Q: What does B2GP-PLYP-D3(BJ)//ωB97X-D3(BJ) give for the gas-phase ion-pair formation e⁻ + CF3CHFCF3 → CF3CHF⁻ + CF3⁺ + e⁻ (parent molecule: 1,1,1,2,3,3,3-heptafluoropropane) (remark: not checked against measurements)?
A: The thermodynamic threshold (T = 0 K) is 11.50 eV.

Q: What does CCSD(T)//ωB97X-D3(BJ) give for the EI fragmentation As(SiH₃)₃ + e⁻ → [SiH₃]⁺ + As(SiH₃)₂ + 2e⁻ (gas phase) (remark: not checked against measurements)?
A: The thermodynamic threshold (T = 0 K) is 10.94 eV.

Task: estimate the r2SCAN-D4//ωB97X-D3(BJ) result for the gas-phase dissociative ionization e⁻ + HfCp(NH2) → HfCp + NH2⁺ + 2 e⁻ (remark: not checked against measurements).
Answer: thermodynamic threshold (T = 0 K) 15.50 eV

Task: estimate the B2GP-PLYP-D3(BJ)//ωB97X-D3(BJ) result for the gas-phase dissociative ionization e⁻ + Mo(OMe)4 → Mo(OMe)3 + OCH3⁺ (rearranged) + 2 e⁻ (remark: not checked against measurements; a ground state's spin is unsure).
Answer: thermodynamic threshold (T = 0 K) 10.49 eV